MACE-MPA-0 (machine-learned potential) predicts that Sr2SbNbTe6 (P-3m1) has an average volume per atom of 34.6 Å^3/atom.
LDA predicts that ordered InTe0.25Se0.25S0.5 (P3m1) has an average volume per atom of 27.6 Å^3/atom.